According to r²SCAN+rVV10, the (010) surface of Al2O (Fmmm) (remark: perhaps lowered by a distortion) has a surface formation energy of 0.57 J/m^2. According to r²SCAN+rVV10, Cs<sub>3</sub>AsTe<sub>3</sub>(310) surface (P2<sub>1</sub>3) (remark: perhaps lowered by a distortion) has a surface formation energy of 0.24 J/m^2. According to r²SCAN+rVV10, PbYBiZrO<sub>6</sub>(010) surface (P-1) has a surface formation energy of 0.17 J/m^2. According to DFT (r2SCAN), KHg<sub>2</sub>F<sub>5</sub>(101) surface (P2<sub>1</sub>/c) has a surface formation energy of 0.37 J/m^2. According to r²SCAN+rVV10, the (110) surface of KIn3Cl6 (Pmc21) (remark: perhaps lowered by a distortion) has a surface formation energy of 0.09 J/m^2. At the r²SCAN+rVV10 level, CsRbCdSnTe<sub>4</sub>(013) surface (Fdd2) shows a surface formation energy of 0.22 J/m^2. According to DFT (r2SCAN), SbAs<sub>3</sub>O<sub>6</sub>(105) surface (Pc) (remark: may be polar) has a surface formation energy of 0.34 J/m^2. At the DFT (r2SCAN) level, Ni<sub>2</sub>Be<sub>2</sub>P(0001) surface (P3m1) (without spin polarization) shows a surface formation energy of 1.40 J/m^2.